Calculated properties

gas-phase DEA reaction e⁻ + RhF → Rh + F⁻ | r2SCAN-D4//ωB97X-D3(BJ) (remark: not checked against measurements; an electronic state is unsure; a ground state's spin is unsure; an atom's spin-orbit lowering may be too small) | 0 K thermochemical limit for the reaction: 0.75 eV